Within RPBE, ordered Sn0.5Si1.5GeC [#156] (remark: doubtful) is found to have a density of states within about 0.4 eV of the Fermi level of 0.108 states/eV per atom.